Ca2OsH6 (Fm-3m), (111) surface, 12.4 Å slab by DFT-PBE => ionization potential 3.80 eV
titania(B), (100) surface, 11.5 Å slab by DFT-HSE06 => ionization potential 8.57 eV [measured: TiO2 (anatase, I41/amd): ionisation energy = 7.3 eV (valence band maximum relative to vacuum)]